According to HISS, an As_Zr center in m-zirconium dioxide (net magnetization 0 μB (q = +1), 1 μB (q = 0)) (remark: one charge is never the lowest (negative U); one vibration describes it poorly; such values missed their lab check) has a dimensionless Huang–Rhys coupling constant S for the defect relaxing in charge state +1 from its charge 0 geometry of 44, an effective phonon energy at charge +1, +1/0 configuration coordinate of 51 meV, a dimensionless Huang–Rhys coupling constant S for the defect relaxing in charge state 0 from its charge +1 geometry of 70 and an effective phonon energy at charge 0, +1/0 configuration coordinate of 32 meV.
According to HSE06 hybrid DFT, the H_i-C_O complex in beta-gallium(III) oxide (3-coordinate O site, mean O–Ga bond length 1.91 Å, spin-only moments 0 μB (charge +1) and 1 μB (charge 0), charge +1 in a higher-lying local minimum) (remark: a lower electronic state was found; one charge is never the lowest (negative U); one vibration describes it poorly; such values missed their lab check) has a dimensionless Huang–Rhys coupling constant S for the defect relaxing in charge state +1 from its charge 0 geometry of 31, an effective phonon energy at charge +1, +1/0 configuration coordinate of 82 meV and an effective phonon energy at charge 0, +1/0 configuration coordinate of 62 meV.
According to r2SCAN meta-GGA, C on Al's site in wurtzite AlN [P63mc] (net spin 0 μB at charge -1 and 1 μB at charge -2, in a metastable form at charge -1) (remark: it has rearranged away from the named sites; one charge is never the lowest (negative U); one vibration describes it poorly; from an extrapolated curve; such values missed their lab check) has a dimensionless Huang–Rhys coupling constant S for the defect relaxing in charge state -2 from its charge -1 geometry of 55.
According to HSE06 hybrid DFT, the F_C-C_Si complex in 4H-silicon carbide (hk configuration, Si(h) and C(k) sites, total magnetic moment 0 μ_B for q = +1 and 1 μ_B for q = 0) (remark: may be a broken-symmetry spin state; one vibration describes it poorly; such values missed their lab check) has a dimensionless Huang–Rhys coupling constant S for the defect relaxing in charge state +1 from its charge 0 geometry of 18, an effective phonon energy at charge +1, +1/0 configuration coordinate of 31 meV, a dimensionless Huang–Rhys coupling constant S for the defect relaxing in charge state 0 from its charge +1 geometry of 21 and an effective phonon energy at charge 0, +1/0 configuration coordinate of 32 meV.
According to DD-r2SCAN, a Ge_La center in A-lanthana (net magnetization 0 μB (q = -1), 1 μB (q = -2)) (remark: one charge is never the lowest (negative U); one vibration describes it poorly; from an extrapolated curve; such values missed their lab check) has a dimensionless Huang–Rhys coupling constant S for the defect relaxing in charge state -2 from its charge -1 geometry of 100.
At the HSE06 hybrid DFT level, the V_O-V_Hf complex in baddeleyite-type hafnia (3-coordinate O site, mean O–Hf bond length 2.08 Å, spin-only moments 0 μB (charge 0) and 1 μB (charge -1), charge 0 in a higher-lying local minimum) (remark: one charge is never the lowest (negative U); one vibration describes it poorly; from an extrapolated curve; such values missed their lab check) shows a dimensionless Huang–Rhys coupling constant S for the defect relaxing in charge state 0 from its charge -1 geometry of 35.
According to HISS, a F_O center in hafnium orthosilicate [#141] (net magnetization 0 μB (q = +1), 1 μB (q = 0)) (remark: one charge is never the lowest (negative U); one vibration describes it poorly; such values missed their lab check) has a dimensionless Huang–Rhys coupling constant S for the defect relaxing in charge state +1 from its charge 0 geometry of 55, an effective phonon energy at charge +1, +1/0 configuration coordinate of 62 meV, a dimensionless Huang–Rhys coupling constant S for the defect relaxing in charge state 0 from its charge +1 geometry of 25, an effective phonon energy at charge 0, +1/0 configuration coordinate of 43 meV and a photoluminescence linewidth at 0 K for recombination of a valence-band hole with the defect in charge state 0 of 0.68 eV.
According to HSE06 hybrid DFT, Ga on Si's site next to Zr on Si's site in alpha-quartz SiO2 [P3221] (net spin 2 μB at charge +1 and 1 μB at charge 0, in a metastable form at charge 0) (remark: it has rearranged away from the named sites; the same atoms are lower as another defect; one vibration describes it poorly; from an extrapolated curve; such values missed their lab check) has a dimensionless Huang–Rhys coupling constant S for the defect relaxing in charge state +1 from its charge 0 geometry of 59.
According to HSE06 hybrid DFT, the H_i-N_O complex in bixbyite indium(III) oxide [#206] (net magnetization 0 μB (q = +2), 1 μB (q = +1), metastable geometry for q = +2) (remark: one charge is never the lowest (negative U); a lower electronic state was found; one vibration describes it poorly; such values missed their lab check) has a dimensionless Huang–Rhys coupling constant S for the defect relaxing in charge state +2 from its charge +1 geometry of 34, an effective phonon energy at charge +2, +2/+1 configuration coordinate of 60 meV and an effective phonon energy at charge +1, +2/+1 configuration coordinate of 37 meV.